DFT results

AM05 run on Hf2Ta2C3 (space group R3m) (remark: doubtful: the average over energy may be far from the value at the Fermi level itself, and can even change the other way) finished: density of states N(E) averaged over approximately EF ± 0.4 eV = 0.429 states/eV per atom